Calculated properties

r2SCAN predicts that an In atom (with a share of the trapped electrons; neighbours O at 2.16, 2.21, 2.32 and 2.33 Å; nearest metal Zn at 2.73 Å; 1.9 Å from the defect) at an O vacancy (charge 0; the missing O was bonded to 2 In, 1 Ga and 1 Zn; nearest metals In at 1.9 Å, Zn at 2.0 Å, Ga at 2.0 Å, In at 2.1 Å and Zn at 3.3 Å) in amorphous InGaZnO4 (remark: such values missed their lab check, which had only other elements; a learned potential made the glass; the sign means little, as η is near 1) has a quadrupole coupling C_Q of ¹¹⁵In of 208 MHz and a field-gradient asymmetry η of 0.92.